DFT results

[RPBE ΔSCF on r²SCAN+rVV10 geometries] clean RuAl(110), C atom (bonded to 3 H and C) of intact adsorbed acetic acid, 1.00 nm⁻² coverage (remark: not checked against measurements): vacuum-referenced C 1s binding-energy shift (work function of the adsorbate-free surface added) vs. gas-phase AcOH (C bonded to 3 H and C) = -1.82 eV
[HSE06 ΔSCF on r²SCAN+rVV10 geometries] α-cristobalite SiO2(101) with 4.9 single silanols per nm², C atom (in a molecule with no bond to the surface; bonded to 2 H, C and P) of intact adsorbed BuPO3H2, coverage 0.61 per nm² (remark: not checked against measurements): core-level C 1s binding-energy shift (relative to C bonded to 2 H, C and P in gaseous BuPO3H2) = -0.09 eV
[r²SCAN ΔSCF on r²SCAN+rVV10 geometries] clean Rh(111), C atom (bonded to 3 H and C) of intact adsorbed BuSH, 1.01 nm⁻² coverage (remark: not checked against measurements; at best metastable, as a reacted form is lower): core-level C 1s binding-energy shift (relative to C bonded to 3 H and C in gaseous BuSH, after adding the adsorbate-free surface's work function) = -1.11 eV, initial-state part of the C 1s shift (relative to C bonded to 3 H and C in gaseous BuSH, after adding the adsorbate-free surface's work function) = 0.98 eV, final-state (screening) part of the C 1s shift (relative to C bonded to 3 H and C in gaseous BuSH, after adding the adsorbate-free surface's work function) = -2.09 eV
[PBEsol ΔSCF on r²SCAN+rVV10 geometries] clean Ir(111), C atom (in C3H9Si; bonded to 3 H and Si; one of 3 alike) of the adsorbed product of the step SiHMe3 → SiMe3* + H*, 0.98 nm⁻² coverage (remark: not checked against measurements; the product may have lower forms): core-level C 1s binding-energy shift (relative to C bonded to 3 H and Si in gaseous SiHMe3, after adding the adsorbate-free surface's work function) = -1.45 eV